At the r2SCAN + T-matrix and Boltzmann transport level, a Fe substitutional on Si in 3C-silicon carbide (F-43m) (charge state -1, 5 unpaired electrons, free-carrier scattering neglected, defect concentration 1 × 10²⁰ cm⁻³) (remark: this method missed its lab check on dopants that give free carriers; leaves out scattering by the defect's spin or reorientation; may not be converged in the phonon mesh) shows a lattice thermal conductivity at 300 K with defect scattering from the mass difference only of 323 W m⁻¹ K⁻¹.